GGA-PBEsol predicts that the band of the symmetric Si-H stretch of SiH2 bonded to Si (one mode per cell) at the reacting site after the step Si2H6(g) → Si2H5* + H* (at the two atoms of one dimer (bare Si and bare Si)) on bare Si(001)-2×1 (computational cell 2.4 nm² in area) (remark: the product may have lower forms) has an ω_harm of 2081 cm-1.

r2SCAN+rVV10 gives a gain peak (mostly the O-H stretch of weakly hydrogen-bonded OH bonded to Si) in the infrared difference spectrum (after less before, reacting groups only, field normal to the surface, 20 cm-1 line width) of the step O-H* + Si(nPr)Cl3 → O-SiCl3* + C3H8 on α-cristobalite SiO2(101) with a single-silanol density of 4.9 nm⁻² (computational cell 1.6 nm² in area) (remark: such values missed their lab check in r2SCAN+rVV10; the product may have lower forms) an ω_harm of 3751 cm-1.